First-principles data

Within ωB97M-V//ωB97X-D3(BJ), gaseous Ta(NtBu)(OH) (name: (tert-butylimido)(hydroxo)tantalum) is found to have a Ta(5d) character of the attached electron's orbital at the anion's equilibrium geometry of 83 %, a Ta(6s) character of the attached electron's orbital at the anion's equilibrium geometry of 11 % and a √⟨r²⟩ of the excess-electron orbital at the anion's equilibrium structure of 1.5 Å.
gaseous TaO(OH)2 (name: dihydroxooxotantalum) was studied in ωB97M-V//ωB97X-D3(BJ), where its Ta(5d) character of the attached electron's orbital at the anion's equilibrium geometry equals 48 %, its Ta(6s) character of the attached electron's orbital at the anion's equilibrium geometry equals 46 % and its √⟨r²⟩ of the excess-electron orbital at the anion's equilibrium structure equals 1.9 Å.
Within ωB97M-V//ωB97X-D3(BJ), gaseous Ta(NEt)F3 (name: (ethylimido)trifluorotantalum) is found to have a Ta(5d) character of the attached electron's orbital at the anion's equilibrium geometry of 55 %, a Ta(6s) character of the attached electron's orbital at the anion's equilibrium geometry of 28 %, a F(2p) character of the attached electron's orbital at the anion's equilibrium geometry of 7 %, a share of the attached electron's orbital in the relaxed anion not accounted for by the isolated atoms' occupied shells of 5 % and a √⟨r²⟩ of the excess-electron orbital at the anion's equilibrium structure of 1.7 Å.
gaseous TaMe5 (name: pentamethyltantalum) was studied in ωB97M-V//ωB97X-D3(BJ), where its Ta(5d) character of the attached electron's orbital at the anion's equilibrium geometry equals 85 %, its H(1s) character of the attached electron's orbital at the anion's equilibrium geometry equals 10 % and its √⟨r²⟩ of the excess-electron orbital at the anion's equilibrium structure equals 1.6 Å.